DFT results

crystal	symmetry	functional	remark	mixing energy relative to ZnSe and CdSe in the F4̄3m structure [meV atom⁻¹]
ZnCdSe₂	P4̄m2, no. 115	MS2	doubtful: it includes the strain energy of another functional's geometry	14.33